Calculated properties

Task: estimate the r2SCAN+U result for monoclinic Ce2YbUO6 (space group P21/c).
Answer: largest atomic magnetic moment 1.67 μB, volume magnetization μ_0M 0.30 T and E(lowest non-FM order) − E(FM) 3 meV per magnetic atom